Formula; Case; Method; Remark; Result
amorphous InGaO_x (In/Ga = 1/2); "O atom (bonded to 1 In and 2 Ga; 3.78 Å from the defect) at interstitial H (charge -1; as a hydroxyl; nearest metals Ga at 2.5 Å, In at 2.6 Å, Ga at 2.6 Å, In at 2.8 Å and Ga at 2.9 Å)"; HSE06 on r²SCAN geometries; "such values missed their lab check; a learned potential made the glass; metals trap two of the electrons, and in HSE06 such forms are almost never as stable as charge +1; includes a lasting rearrangement of the glass"; ¹⁷O C_Q 6.50 MHz
first transition state in the aqueous cleavage of the Ge-Cl bond of Ge(OH)3-Cl by HF with H3O⁺; "3 further explicit waters, etchant at 1 mol/L, its parts already together, associative path; at this point: Ge-F forms and H transfer"; ωB97M-V/SMD//B3LYP-D4; -; "Wiberg bond index (WBI) for the Ge-Cl bond to the departing group 0.84; IAO net charge q(Ge) of the central atom 1.62 e; IAO charge q(Cl) of the leaving atom -0.36 e; WBI of the forming Ge–F bond 0.14"
amorphous InGaZnO4 of low density (4.75 g/cm³); "In atom (with a share of the trapped electrons; neighbours O at 2.09, 2.15 and 2.18 Å; nearest metal Zn at 2.79 Å; 1.62 Å from the defect) at an O vacancy (charge 0; the missing O was bonded to 1 In, 1 Ga and 1 Zn; nearest metals In at 1.6 Å, Ga at 1.7 Å, Zn at 1.8 Å, In at 3.7 Å and Zn at 4.0 Å)"; r²SCAN; a learned potential made the glass; Δns in the atomic sphere relative to the same atom without the defect 0.13
amorphous indium gallium zinc oxide (In:Ga:Zn = 2:1:1 in atomic ratio) with interstitial hydrogen; 171-atom sample no. 8, Fermi level at the conduction band minimum, against ½H2; r²SCAN; "a learned potential made the glass; not checked against measurements; the trap may ionise in a larger cell; includes a lasting rearrangement of the glass"; lowest formation energy over all sites for a hydroxyl next to two trapped electrons at charge -1 0.12 eV
the gas-phase ion-pair formation e⁻ + AlI → Al⁺ + I⁻ + e⁻; -; r²SCAN-D4//ωB97X-D3(BJ); not checked against measurements; thermodynamic energy threshold E_thr at 0 K 6.81 eV
CH3N(CH2)CH2C(CH2)O(ads) on Cu(111); -; rev-vdW-DF2; this method missed its lab check; formation energy ΔEf with respect to gaseous CH4, H2O, NH3 and H2 5.88 eV
a free-standing (111) film of 5 cation layers cut from polar orthorhombic (Pca21) HfO2; polar axis c, with 4 HF taken up on each face per 45 Å² cell; r²SCAN+rVV10; not checked against measurements; "average M–(μ_3-OH) bond length at the P+ surface 2.27 Å; average net Bader charge of 3-fold cation-coordinated OH at the positive polar surface -0.67 e; mean bond length ⟨d⟩ between H2O and its 1 cation neighbour on the face with positive bound charge 2.30 Å; avg. Bader partial charge of H2O (bound to 1 cation, positive polar surface) 0.05 e"
α-quartz SiO2; Al–F defect pair (Al_Si–F_O), charge -1, spin 1/2, about C1 symmetry, nucleus: O with 1 Si at 1.57 Å and 1 Al at 1.72 Å, 3.76 Å from the atom with the most spin; HSE06; this charge is never the stable one; "principal component of A(¹⁷O) with the smallest absolute value -4.74 MHz; intermediate-magnitude principal value of the ¹⁷O hyperfine tensor -4.75 MHz; principal component of A(¹⁷O) with the largest absolute value -9.64 MHz; A_iso^core(¹⁷O) 1.04 MHz"